Calculated properties

Formula & Space group & Functional & Result \\
\hline
Ba3Ti3O6(BO3)2 & P31m & HSE06 & calculated band gap 4.15 eV \\
CaYTe$_{2}$ & No. 227 & r2SCAN & atomic volume 30.5 A^3/atom \\